compound & case & functional & remark & result \\
\hline
bare TiN(100) & tricarbonyl(trimethylenemethane)ruthenium adsorbed on a full inhibitor layer of 1-hexyne (bound by BuCCH → C6H9* + ½ H2; 5.6 per nm²), less one molecule per cell,, 1.78 nm² cell, gas at 10 Pa & transition-state theory on r2SCAN+rVV10 & not checked against measurements; with estimated vibrations & log10 of the equilibrium fractional coverage by the intact molecule, ignoring reactions (250 °C) -9.1 \\
amorphous HfO2 with 6.7 OH per nm² & tetrakis(ethylmethylamido)hafnium adsorbed on a full inhibitor layer of trimethoxy(propyl)silane (bound by Si(nPr)(OMe)3 + H* → SiC5H13O2* + CH4O; 2.5 per nm²), 1.19 nm² cell, gas at 10 Pa & transition-state theory on rev-vdW-DF2//r2SCAN+rVV10 & not checked against measurements; one patch of a glass that a learned potential made; with estimated vibrations & log10 of the equilibrium fractional coverage by the intact molecule, ignoring reactions (250 °C) -10.9 \\
β-Si3N4(0001) with 6.0 OH and 6.0 NH per nm² & pyridine adsorbed, 1.50 nm² cell, gas at 10 Pa & transition-state theory on r2SCAN+rVV10 & not checked against measurements; the slab has a lower form & log10 of the equilibrium fractional coverage by the intact molecule, ignoring reactions (250 °C) -5.2 \\
bare W(110) & (cyclopentadienyl)tris(dimethylamido)hafnium adsorbed on a full inhibitor layer of ethanethiol (bound by EtSH → C2H5S* + ½ H2; 6.1 per nm²), less one molecule per cell,, 1.48 nm² cell, gas at 10 Pa & transition-state theory on optB88-vdW//r2SCAN+rVV10 & not checked against measurements; with estimated vibrations & log10 of the equilibrium fractional coverage by the intact molecule, ignoring reactions (250 °C) -10.5 \\
a-SiO$_2$ (4.1 OH/nm²) & MoO2Cl2 adsorbed on a full inhibitor layer of dichlorodimethylsilane (bound by SiMe2Cl2 + H* → SiC2H6Cl* + HCl; 2.8 per nm²), 10 Pa gas pressure, 1.45 nm² cell & transition-state theory on optB88-vdW//r2SCAN+rVV10 & not checked against measurements; one patch of a glass that a learned potential made; the slab has a lower form; with estimated vibrations & log10 of the equilibrium fractional coverage by the intact molecule, ignoring reactions (400 °C) -9.2 \\
bare Mo(110) & bis(tert-butylimido)bis(dimethylamido)molybdenum adsorbed on a full inhibitor layer of butanethiol (bound by BuSH → C4H9S* + ½ H2; 5.9 per nm²), 1.54 nm² cell, gas at 10 Pa & transition-state theory on optB88-vdW//r2SCAN+rVV10 & not checked against measurements; with estimated vibrations & log10 of the equilibrium fractional coverage by the intact molecule, ignoring reactions (250 °C) -7.9 \\
a-Al$_2$O$_3$ (7.2 OH/nm²) & WCl5 adsorbed on a full inhibitor layer of acetylacetone (enol) (bound by Hacac + OH* → C5H7O2* + H2O; 3.6 per nm²), less one molecule per cell,, 10 Pa gas pressure, 1.11 nm² cell & transition-state theory on r2SCAN+rVV10 & not checked against measurements; one patch of a glass that a learned potential made; the slab has a lower form; with estimated vibrations & log10 of the equilibrium fractional coverage by the intact molecule, ignoring reactions (400 °C) -5.6 \\
clean Ru(0001) & RuO4 adsorbed on a full inhibitor layer of aniline (bound by aniline → C6H6N* + ½ H2; 1.9 per nm²), less one molecule per cell,, 10 Pa gas pressure, 1.57 nm² cell & transition-state theory on r2SCAN+rVV10 & not checked against measurements; with estimated vibrations & log10 of the equilibrium fractional coverage by the intact molecule, ignoring reactions (250 °C) 0.0 \\
4H-SiC(0001) with 1 ML of OH (one atop each surface Si) & bis(ethylcyclopentadienyl)ruthenium adsorbed, 10 Pa gas pressure, 0.98 nm² cell & transition-state theory on r2SCAN+rVV10 & not checked against measurements; on the hexagonally stacked one of this polytype's two terraces & log10 of the equilibrium fractional coverage by the intact molecule, ignoring reactions (250 °C) -6.8 \\
bare Cu(111) & tetrakis(tert-butoxo)hafnium adsorbed on a full inhibitor layer of acetylacetone (enol) (bound by Hacac → C5H7O2* + ½ H2; 2.7 per nm²), less one molecule per cell,, 1.48 nm² cell, gas at 10 Pa & transition-state theory on r2SCAN+rVV10 & not checked against measurements; the inhibitors move aside, over an unknown barrier; with estimated vibrations & log10 of the equilibrium fractional coverage by the intact molecule, ignoring reactions (250 °C) -7.7 \\
amorphous WO3 with 4.1 OH per nm² (a model of tungsten's native oxide) & MoCl5 adsorbed on a full inhibitor layer of bis(dimethylamino)dimethylsilane (bound by SiMe2(NMe2)2 + 2 H* → SiC4H13N* + C2H7N; 2.0 per nm²), less one molecule per cell,, 1.46 nm² cell, gas at 10 Pa & transition-state theory on optB88-vdW//r2SCAN+rVV10 & not checked against measurements; one patch of a glass that a learned potential made; with estimated vibrations & log10 of the equilibrium fractional coverage by the intact molecule, ignoring reactions (400 °C) -0.2 \\
wurtzite CoO(0001) with 5.7 bridging OH per nm² (a model of cobalt's native oxide) & (dimethylamino)trimethylsilane adsorbed, 1.40 nm² cell, gas at 10 Pa & transition-state theory on HSE06-D3(BJ)//r2SCAN+rVV10 & not checked against measurements & log10 of the equilibrium fractional coverage by the intact molecule, ignoring reactions (250 °C) -6.6 \\